rhombohedral Th$_2$N$_2$ClF (space group No. 160) by r2SCAN+SOC (remark: doubtful: it includes the strain energy of another functional's geometry) → formation energy referenced to the R-3m phases of ThNF and ThNCl 18.62 meV atom⁻¹